Computed values

Task: estimate the DD-PBE0 on HSE06 geometries result for the N_Si–Al_Si center in Si (charge -1, spin 1/2, about Cs symmetry, nucleus: Si with 4 Si at 2.35 to 2.36 Å, 3.77 Å from the atom with the most spin).
Answer: spin-up minus spin-down electron count in the atom's Voronoi cell 0.032 electrons

Task: estimate the PBEsol on HSE06 geometries result for a Cu_Si center in zinc-blende Si0.5Ge0.5 (an ordered alloy, charge -2, spin 1/2, about Cs symmetry, nucleus: Ge with 1 Cu at 2.32 Å and 3 Si at 2.37 to 2.42 Å, 3.72 Å from the atom with the most spin, mean of 2 alike).
Answer: spin-up minus spin-down electron count in the atom's Voronoi cell 0.053 electrons

Q: What does DD-PBE0 on HSE06 geometries give for a Cr_Hf center in m-HfO2 (charge +1, spin 1/2, about C1 symmetry, nucleus: Hf with 7 O at 2.02 to 2.25 Å, 3.1 Å from the atom with the most spin)?
A: The spin-up minus spin-down electron count in the atom's Voronoi cell is 0.005 electrons.

Q: What does r2SCAN on HSE06 geometries give for a vacancy of Si next to interstitial F in 4H-SiC in P63mc (4H polytype, charge -1, spin 1, on the hexagonal site of Si, about Cs symmetry, nucleus: F with 1 C at 1.43 Å, part of the defect, 2.41 Å from the atom with the most spin)?
A: The spin-up minus spin-down electron count in the atom's Voronoi cell is 0.083 electrons.

Task: estimate the r2SCAN on HSE06 geometries result for the C_Si–As_Si center in low quartz (SiO2) (charge 0, spin 1/2, about C1 symmetry, nucleus: C with 4 O at 1.38 to 1.40 Å, part of the defect, 2.95 Å from the atom with the most spin) (remark: this charge is never the stable one).
Answer: spin-up minus spin-down electron count in the atom's Voronoi cell -0.002 electrons

Task: estimate the r2SCAN on HSE06 geometries result for the V_N–Al_Si center in sinoite (Si2N2O) (charge -1, spin 1/2, about C1 symmetry, nucleus: Si with 1 O at 1.65 Å and 2 N at 1.74 to 1.76 Å, with the most spin).
Answer: spin-up minus spin-down electron count in the atom's Voronoi cell 0.317 electrons

Q: What does r2SCAN on HSE06 geometries give for the H_i–Mg_Si center in beta-Si3N4 (charge 0, spin 1/2, about Cs symmetry, nucleus: Si with 4 N at 1.71 to 1.73 Å, 1.73 Å from the atom with the most spin)?
A: The spin-up minus spin-down electron count in the atom's Voronoi cell is 0.003 electrons.

Task: estimate the HSE06 result for a N_O center in rutile SnO2 in P42/mnm, tetragonal (charge +1, spin 1, about Cs symmetry, nucleus: Sn with 5 O at 1.99 to 2.06 Å and 1 N at 2.43 Å, 2.43 Å from the atom with the most spin) (remark: this charge is never the stable one).
Answer: spin-up minus spin-down electron count in the atom's Voronoi cell 0.006 electrons, integrated s spin density inside the atomic PAW sphere -0.012 electrons, local p-channel spin population (PAW-sphere projection) -0.006 electrons, atomic d spin population ρd (PAW sphere) 0.023 electrons and f-electron spin density integrated over the atomic PAW sphere 0.004 electrons

Task: estimate the r2SCAN on HSE06 geometries result for a Co_Zn center in ZnO (charge 0, spin 3/2, about C3v symmetry, nucleus: Co with 4 O at 1.97 to 1.99 Å, part of the defect and with the most spin).
Answer: spin-up minus spin-down electron count in the atom's Voronoi cell 2.650 electrons

Q: What does HSE06 give for a V_La center in hexagonal La2O3 (charge 0, spin 1/2, about C1 symmetry, nucleus: La with 8 O at 2.32 to 2.91 Å, 2.84 Å from the atom with the most spin) (remark: a lower, rearranged state exists; the state is in doubt)?
A: The spin-up minus spin-down electron count in the atom's Voronoi cell is -0.001 electrons and the atomic d spin population ρd (PAW sphere) is -0.001 electrons.

Task: estimate the DD-PBE0 on HSE06 geometries result for the V_P–V_In center in InP (charge -1, spin 1/2, about C3v symmetry, nucleus: P with 3 In at 2.51 to 2.53 Å, 4.83 Å from the atom with the most spin, mean of 3 alike) (remark: this charge is never the stable one).
Answer: spin-up minus spin-down electron count in the atom's Voronoi cell 0.005 electrons

Task: estimate the HSE06 result for a vacancy of O next to a vacancy of Zn in InGaZnO4 in P2/m (Ga and Zn ordered in rows, charge +1, spin 1/2, on the O site with 2 Ga and 2 Zn at a mean 1.99 Å, about C1 symmetry, nucleus: Ga with 4 O at 1.84 to 1.96 Å, 3.84 Å from the atom with the most spin).
Answer: spin-up minus spin-down electron count in the atom's Voronoi cell -0.001 electrons